DFT results

ordered Sn0.25Si0.25Ge0.5 (Pmm2) | AM05 | atomic volume: 25.1 Å³ per atom